1. beta-Si3N4 in P63/m, C on N's site next to C on Si's site, charge -3, on the N site with 3 Si at 1.73 to 1.74 Å, atom: C with 1 C at 1.37 Å and 2 Si at 1.81 to 1.82 Å, part of the defect: PBEsol ΔSCF on r²SCAN geometries (remark: such values missed their lab check) C 1s core-level shift with respect to C_Si in the 0 charge state -7.87 eV
2. CHC(ads) → C2(ads) + H(ads) on Al-terminated RuAl(100): rev-vdW-DF2 (remark: not checked against measurements) reaction energy for separately adsorbed reactants and products 0.29 eV
3. a (110) superlattice of rutile TiO2 and GeO2, 2 and 1 cation planes in turn, stress-free, space group Cmmm: r²SCAN+rVV10 (remark: not checked against measurements) mean Ti–X distance (X = bonded atom) 1.942 Å, d_min of Ti bonds 1.924 Å, effective coordination number (ECN) of titanium 6, max. Ti displacement from ideal site 0.03 Å, mean Ge–X distance (X = bonded atom) 1.914 Å, d_min of Ge bonds 1.893 Å
4. Si(111), with one H on each top Si atom, ordered monolayer of the alkyne C20H38 (Si-H* + R-C≡CH → Si-CH=CHR*, R = octadecyl), 3.13 molecules per nm², 2 per cell: rev-vdW-DF2 (remark: not checked against measurements) reaction energy per molecule relative to the uncoated surface and gas-phase molecules (negative = favorable) -3.42 eV, monolayer formation energy per unit area from the uncoated surface and the gas (negative if favourable) -10.7 eV/nm²